Calculated properties

MgCd3Se3Te (Amm2); PBEsol; lowest optical phonon at the zone centre (negative if imaginary): 24.90 cm⁻¹
Ni4CoFe (P2_1/m, monoclinic); EAM (force field); lowest optical phonon at the zone centre (negative if imaginary): 111.7 cm⁻¹
InB3N3P (Amm2, orthorhombic); GFN1-xTB (tight binding); lowest optical phonon at the zone centre (negative if imaginary): 19.49 cm⁻¹
C10H7Sb3 (P-1, triclinic), under an applied pressure of 1.5 GPa; rVV10; lowest optical phonon at the zone centre (negative if imaginary): 23.73 cm⁻¹
MoFeS4Cl (P4/nmm, tetragonal); r²SCAN+rVV10; lowest optical phonon at the zone centre (negative if imaginary): -114.8 cm⁻¹
InPt4 (Imma, orthorhombic); PBEsol; lowest optical phonon at the zone centre (negative if imaginary): 26.11 cm⁻¹
Y3SiN (Pm-3m, cubic); PET-OMat-S (machine-learned potential); lowest optical phonon at the zone centre (negative if imaginary): 117.6 cm⁻¹
36H-SiC; PBEsol; lowest optical phonon at the zone centre (negative if imaginary): 25.80 cm⁻¹; mean electronic relative permittivity: 7.180; long-wavelength refractive index (mean over directions): 2.680; birefringence (extraordinary less ordinary index): 0.047; vs experimental value: SiC (3C, F-43m): electronic permittivity = 6.52 (index squared extrapolated to zero photon energy, refractive index extrapolation); SiC (phase not stated): refractive index = 2.65 (visible), size of the birefringence = 0.043 (visible)
ZrSc2PbO6 (R32, rhombohedral); SevenNet-0 (machine-learned potential); lowest optical phonon at the zone centre (negative if imaginary): -243.1 cm⁻¹
Mn2Zr7 (C2/m, monoclinic); PET-OMat-S (machine-learned potential); lowest optical phonon at the zone centre (negative if imaginary): 50.44 cm⁻¹
MnPt6Fe5 (Cmmm, orthorhombic); PET-OMat-S (machine-learned potential); lowest optical phonon at the zone centre (negative if imaginary): 71.24 cm⁻¹
Zn3CdSe2Te2 (Pmm2, orthorhombic); Stillinger-Weber (force field); lowest optical phonon at the zone centre (negative if imaginary): 53.50 cm⁻¹
CClN (Pmmn, orthorhombic), under an applied pressure of 1.5 GPa; PET-OMat-S+D3(BJ) (machine-learned potential); lowest optical phonon at the zone centre (negative if imaginary): 79.06 cm⁻¹
AlCo7 (Fm-3m, cubic); PET-OMat-S (machine-learned potential); lowest optical phonon at the zone centre (negative if imaginary): 92.29 cm⁻¹
ZnAu6Nb (P4/mmm, tetragonal); PBEsol; lowest optical phonon at the zone centre (negative if imaginary): -40.13 cm⁻¹
HgMg4Se2Te3 (R3m); MACE-MPA-0+D3(BJ) (machine-learned potential); lowest optical phonon at the zone centre (negative if imaginary): 18.83 cm⁻¹
Gd4PtHg2Ga (Pmmm), -2.25% uniaxial strain along [010]; r2SCAN; lowest optical phonon at the zone centre (negative if imaginary): 11.98 cm⁻¹
ZnMoO3 (R3c); PET-OMat-S (machine-learned potential); lowest optical phonon at the zone centre (negative if imaginary): -197.4 cm⁻¹
ReUB3 (P6_3/mmc, hexagonal), +1.6% uniaxial strain parallel to [11-20]; PBEsol; lowest optical phonon at the zone centre (negative if imaginary): 122.9 cm⁻¹
C10H8Br2Fe (P2_1, monoclinic), under an applied pressure of 2 GPa; PET-OMat-S+D3(BJ) (machine-learned potential); lowest optical phonon at the zone centre (negative if imaginary): 39.37 cm⁻¹
Cu7Ni5 (P3m1, trigonal); MACE-MPA-0 (machine-learned potential); lowest optical phonon at the zone centre (negative if imaginary): 29.57 cm⁻¹
CH3F2NOS (P-1), at 0.5 GPa; PET-OMAD-S+D3(BJ) (machine-learned potential); lowest optical phonon at the zone centre (negative if imaginary): 60.07 cm⁻¹
Fe8Co4PbGe3 (P-43m); PBEsol; lowest optical phonon at the zone centre (negative if imaginary): 89.73 cm⁻¹
VNb3C3 (R3m, rhombohedral); MACE-MPA-0 (machine-learned potential); lowest optical phonon at the zone centre (negative if imaginary): 88.43 cm⁻¹
Au3AgPt2Cr2 (Fmmm, orthorhombic); MACE-MPA-0 (machine-learned potential); lowest optical phonon at the zone centre (negative if imaginary): 58.20 cm⁻¹
BiTlNaCs (R3m, rhombohedral); MACE-MPA-0 (machine-learned potential); lowest optical phonon at the zone centre (negative if imaginary): 32.30 cm⁻¹
RhIrBaP2 (I-4m2, tetragonal); r2SCAN; lowest optical phonon at the zone centre (negative if imaginary): 76.23 cm⁻¹
Pd8Ge (I4/mmm, tetragonal); PBEsol; lowest optical phonon at the zone centre (negative if imaginary): 100.5 cm⁻¹
Sc8B2N2Se3S (C2/m); PET-OMAD-S (machine-learned potential); lowest optical phonon at the zone centre (negative if imaginary): 131.0 cm⁻¹
ScSbSe3, 2D form, biaxially strained in plane by +1.6%; PET-OMAD-S (machine-learned potential); lowest optical phonon at the zone centre (negative if imaginary): 53.50 cm⁻¹
Pt3Cr2 (I4/mmm, tetragonal); SevenNet-l3i5 (machine-learned potential); lowest optical phonon at the zone centre (negative if imaginary): 54.44 cm⁻¹
LiVPtHg (F-43m); PET-OMat-S+D3(BJ) (machine-learned potential); lowest optical phonon at the zone centre (negative if imaginary): 154.7 cm⁻¹